Computed values

optB88-vdW//r²SCAN+rVV10 run on OH-terminated amorphous HfO2 (6.7 OH nm⁻²), reaction Hf(NMe2)4 → HfC8H24N4(H)* (in which the surface's O-H bond parts, with what it took from the surface in brackets; Hf(NMe2)4 = tetrakis(dimethylamido)hafnium) at a full inhibitor layer of butanoic acid (bound by nPrCOOH + OH* → C4H7O2* + H2O; 5.0 per nm²), 1.19 nm² supercell (remark: not checked against measurements; a higher saddle may lie on the way; a surface atom is drawn up, over an unknown barrier; an unconfirmed saddle; one patch of a glass that a learned potential made) finished: transition-state energy (relative to the separated reactants) = 2.19 eV, activation barrier (from the adsorbed state) = 3.16 eV